First-principles data

crystal; symmetry; system; method; remark; substitution energy [eV]
monoclinic K2Li2ZrTe4; C2; Sb_Zr center, sublattice concentration 1/4; r2SCAN; -; 3.55
orthorhombic NbPd2; Immm; Zn_Pd center, sublattice concentration 1/18; PET-OMAD-S (machine-learned potential); -; 0.37
tetragonal Cu2HgSnTe4; I-42m; Cr_Sn center, sublattice concentration 1/4; r²SCAN+rVV10; doubtful: it includes the strain energy of another functional's geometry; 0.47
trigonal Ni2In3; P-3m1; Cr_Ni center, sublattice concentration 1/12; PBEsol; -; 1.68